crystal & case & theory & result \\
\hline
Si_Al–C_N pair at the 180° (10$\bar{1}$0) domain wall in wurtzite AlN & IDB* inversion domain boundary, zigzag, net defect charge 0e, x, y, z = (0.333, 0.667, 0) and (-0.333, 0.333, 0) in the nonpolar parent phase, one defect in every 93 Å² of boundary & r2SCAN+rVV10 & shortest silicon bond at the most stable domain-wall position 1.78 Å; net atomic charge of Si from Bader analysis, most stable site at the DW 3.10 e; shortest carbon bond at the most stable domain-wall position 1.78 Å; net atomic charge of C from Bader analysis, most stable site at the DW -3.05 e; minimum Si bond length in the lower-energy domain 1.78 Å; Bader atomic charge of Si in the domain where it is most stable 3.08 e \\
Si on the Hf sublattice at the 180° domain boundary on (010) in polar orthorhombic Hf$_{0.5}$Zr$_{0.5}$O$_2$ (Pca2_1, No. 29) & with the tetragonal pattern kept and the polar layers in register, cations ordered in planes that alternate along c, at +1% biaxial strain across the polar axis, charge 0, defect at (0, 0, 0) of the non-polar parent's cell, one defect per 53 Å² of wall & r2SCAN+rVV10 & shortest silicon bond at the most stable domain-wall position 1.67 Å; net atomic charge of Si from Bader analysis, most stable site at the DW 3.30 e; minimum Si bond length in the lower-energy domain 1.67 Å; Bader atomic charge of Si in the domain where it is most stable 3.30 e \\